crystal; symmetry; case; theory; EA [eV]
SrMgCo2F8 (011) surface; P2/m; a half-occupied layer of MgF2 termination above F, from the bulk band edges; HSE; 2.14
Mg2Si2As3P (110) surface; C2; a half-occupied layer of As termination above Mg, from the bulk band edges; r²SCAN; 3.45
hexagonal BaAl2O4; P63; (0001) surface, ending in 3 Al over AlO3, from the bulk band edges; HSE; 1.51
UO2(IO3)2 (011) surface; P21/c; I termination above O, from the bulk band edges; r²SCAN; 4.64